[non-SCC DFTB (tight binding)] silica (Ia-3d), -1.5% biaxial strain in the (111) plane: energy relative to the unstrained cell = 2.949 meV/atom, mean in-plane stress, positive in tension = -1.824 GPa
[r²SCAN+rVV10] lead magnesium selenide (PbMgSe2) (Pmmn), +4.5% shear strain between [010] and [100]: energy relative to the unstrained cell = 7.646 meV/atom, shear stress = 1.891 GPa
[MACE-MPA-0 (machine-learned potential)] ordered GaSb0.25As0.75 (Cm), +1.5% uniaxial strain along [001]: energy relative to the unstrained cell = 1.369 meV/atom, uniaxial stress, positive in tension = 1.159 GPa
[MEAM (force field)] Fe-Pd compound FePd7 (Fm-3m), +2.25% biaxial strain in the (110) plane, other dimensions held: energy relative to the unstrained cell = 17.28 meV/atom, mean in-plane stress, positive in tension = 7.935 GPa